DFT results

Within DFT-HSE06, the (110) facet of MgZrPd2 intermetallic in No. 225 (11.4-Å-thick slab) is found to have a calculated bandgap of 0.00 eV.